crystal	space group	case	method	net moment [μB per atom]
CrGaS2Cl2	-	2D sheet	r²SCAN	0.50
CrZn3As2Cl2	Cmm2	+6.75% shear strain between [010] and [001]	PW91	0.50
TaNb2Co3	P4/mmm	spins ferromagnetic	r²SCAN	0.92
BaSrRu2O6	#123	+1% uniaxial deformation along [110]	GGA-PBE	0.38